Calculated properties

Task: estimate the DFT (r2SCAN) result for CuGa2Ge2P5 (C2) (temperature: 300).
Answer: max. principal κL (300 K, BTE, r2SCAN) 46.25 W/(m·K), lattice thermal conductivity along the least conductive direction at 300 K (BTE, r2SCAN) 43.90 W/(m·K), κL anisotropy (max/min) at 300 K from the r²SCAN phonon BTE 1.05, average LTC at 300 K excluding isotope scattering, from r2SCAN Boltzmann transport calculations 47.99 W/(m·K), ⟨Γ/ω⟩ (phonon BTE, r2SCAN, 300 K) 0.6 % and relative coherence contribution to the lattice thermal conductivity at 300 K (BTE, r2SCAN) 0.0 %

Task: estimate the r²SCAN+rVV10 result for orthorhombic KSb (#19) (temperature: 300).
Answer: max. principal κL (300 K, BTE, r2SCAN) 0.58 W/(m·K), average LTC at 300 K excluding isotope scattering, from r2SCAN Boltzmann transport calculations 0.40 W/(m·K), mode-averaged phonon linewidth normalized by frequency at 300 K in r2SCAN with van der Waals corrections 4.8 %, relative coherence contribution to the lattice thermal conductivity at 300 K (dispersion-corrected r2SCAN) 27 %, four-phonon contribution to the total scattering rate of heat-carrying phonons at 300 K (BTE, r2SCAN) 18 % and phonon MFP at 50% of cumulative κL at 300 K from the Boltzmann transport equation with r2SCAN 6.9 nm

Task: estimate the DFT (r2SCAN) result for monoclinic GeTaN₃ (#9) (temperature: 300, grain: 50).
Answer: max. principal κL (300 K, BTE, r2SCAN) 6.02 W/(m·K), lattice thermal conductivity along the least conductive direction at 300 K (BTE, r2SCAN) 4.71 W/(m·K), κL anisotropy (max/min) at 300 K from the r²SCAN phonon BTE 1.28, average LTC at 300 K excluding isotope scattering, from r2SCAN Boltzmann transport calculations 5.22 W/(m·K), ⟨Γ/ω⟩ (phonon BTE, r2SCAN, 300 K) 1.6 % and relative coherence contribution to the lattice thermal conductivity at 300 K (BTE, r2SCAN) 3 %

Task: estimate the DFT (r2SCAN) result for rhombohedral Ac₂GaRhO₆ (#148) (temperature: 300).
Answer: max. principal κL (300 K, BTE, r2SCAN) 2.59 W/(m·K), lattice thermal conductivity along the least conductive direction at 300 K (BTE, r2SCAN) 2.05 W/(m·K), κL anisotropy (max/min) at 300 K from the r²SCAN phonon BTE 1.27, average LTC at 300 K excluding isotope scattering, from r2SCAN Boltzmann transport calculations 2.23 W/(m·K), mean relative phonon linewidth at 300 K (r2SCAN) 4.6 % and relative coherence contribution to the lattice thermal conductivity at 300 K (BTE, r2SCAN) 23 %

Task: estimate the DFT (r2SCAN) result for monoclinic CaPb₄Er₄S₁₁ (#12) (temperature: 300).
Answer: max. principal κL (300 K, BTE, r2SCAN) 1.87 W/(m·K), average LTC at 300 K excluding isotope scattering, from r2SCAN Boltzmann transport calculations 1.15 W/(m·K), four-phonon contribution to the total scattering rate of heat-carrying phonons at 300 K (BTE, r2SCAN) 15 % and phonon MFP at 50% of cumulative κL at 300 K from the Boltzmann transport equation with r2SCAN 9.9 nm

Task: estimate the DFT (r2SCAN) result for Ac2MgSnO6 (P21/c) (temperature: 300).
Answer: max. principal κL (300 K, BTE, r2SCAN) 3.96 W/(m·K), lattice thermal conductivity along the least conductive direction at 300 K (BTE, r2SCAN) 3.10 W/(m·K), κL anisotropy (max/min) at 300 K from the r²SCAN phonon BTE 1.28, average LTC at 300 K excluding isotope scattering, from r2SCAN Boltzmann transport calculations 3.59 W/(m·K), mean relative phonon linewidth at 300 K (r2SCAN) 3.0 % and relative coherence contribution to the lattice thermal conductivity at 300 K (BTE, r2SCAN) 11 %

Q: What does DFT (r2SCAN) give for rhombohedral Na₂Ca(CO₃)₂ (#148) (temperature: 300)?
A: The max. principal κL (300 K, BTE, r2SCAN) is 1.78 W/(m·K), the lattice thermal conductivity along the least conductive direction at 300 K (BTE, r2SCAN) is 1.75 W/(m·K), the κL anisotropy (max/min) at 300 K from the r²SCAN phonon BTE is 1.02, the average LTC at 300 K excluding isotope scattering, from r2SCAN Boltzmann transport calculations is 1.78 W/(m·K), the ⟨Γ/ω⟩ (phonon BTE, r2SCAN, 300 K) is 7.6 % and the phonon MFP at 50% of cumulative κL at 300 K from the Boltzmann transport equation with r2SCAN is 6.1 nm.

Q: What does DFT (r2SCAN) give for tetragonal LaYO₂Te (#129) (temperature: 300)?
A: The max. principal κL (300 K, BTE, r2SCAN) is 6.22 W/(m·K), the lowest directional κL at 300 K (r2SCAN) is 1.81 W/(m·K), the r2SCAN anisotropy ratio (max/min) of the lattice thermal conductivity κL at 300 K is 3.4, the average LTC at 300 K excluding isotope scattering, from r2SCAN Boltzmann transport calculations is 4.79 W/(m·K), the mean relative phonon linewidth at 300 K (r2SCAN) is 2.1 % and the relative coherence contribution to the lattice thermal conductivity at 300 K (BTE, r2SCAN) is 3 %.

Q: What does r²SCAN+rVV10 give for orthorhombic K₂SnAs₂ (#72) (temperature: 300)?
A: The max. principal κL (300 K, BTE, r2SCAN) is 1.17 W/(m·K), the average LTC at 300 K excluding isotope scattering, from r2SCAN Boltzmann transport calculations is 0.84 W/(m·K), the four-phonon contribution to the total scattering rate of heat-carrying phonons at 300 K (BTE, r2SCAN) is 19 % and the phonon MFP at 50% of cumulative κL at 300 K from the Boltzmann transport equation with r2SCAN is 11.1 nm.

Task: estimate the r²SCAN+rVV10 result for hexagonal Dy₃CuSiSe₇ (#173) (temperature: 300).
Answer: max. principal κL (300 K, BTE, r2SCAN) 1.49 W/(m·K), average LTC at 300 K excluding isotope scattering, from r2SCAN Boltzmann transport calculations 1.45 W/(m·K), four-phonon contribution to the total scattering rate of heat-carrying phonons at 300 K (BTE, r2SCAN) 7 % and phonon MFP at 50% of cumulative κL at 300 K from the Boltzmann transport equation with r2SCAN 31.7 nm

Task: estimate the DFT (r2SCAN) result for orthorhombic BeRh₂O₄ (#62) (temperature: 300, grain: 20).
Answer: max. principal κL (300 K, BTE, r2SCAN) 74.07 W/(m·K), average LTC at 300 K excluding isotope scattering, from r2SCAN Boltzmann transport calculations 67.38 W/(m·K), four-phonon contribution to the total scattering rate of heat-carrying phonons at 300 K (BTE, r2SCAN) 1 % and phonon MFP at 50% of cumulative κL at 300 K from the Boltzmann transport equation with r2SCAN 208.2 nm

Q: What does DFT (r2SCAN) give for tetragonal ZnIn₂SnN₄ (#121) (temperature: 300)?
A: The max. principal κL (300 K, BTE, r2SCAN) is 50.27 W/(m·K), the average LTC at 300 K excluding isotope scattering, from r2SCAN Boltzmann transport calculations is 53.27 W/(m·K), the four-phonon contribution to the total scattering rate of heat-carrying phonons at 300 K (BTE, r2SCAN) is 6 % and the phonon MFP at 50% of cumulative κL at 300 K from the Boltzmann transport equation with r2SCAN is 181.2 nm.